DFT results

(0 0 1) rock-salt indium nitride surface [Fm-3m], 20.9 Å film by PBE → near-Fermi-level density of states (DOS, window half-width ≈ 0.2 eV) 0.038 states/eV per atom
PtBi2 (platinum dibismuthide) [P31m], (10-10) slab, 11.6 Å film by PBE → near-Fermi-level density of states (DOS, window half-width ≈ 0.2 eV) 0.411 states/eV per atom
(11-20) LiMoC2 surface [R-3m], 9.2 Å film by LDA → near-Fermi-level density of states (DOS, window half-width ≈ 0.2 eV) 0.399 states/eV per atom
fluorite-type CoSi2 [Fm-3m], (111) surface, 6.1 Å film by LDA → near-Fermi-level density of states (DOS, window half-width ≈ 0.2 eV) 0.557 states/eV per atom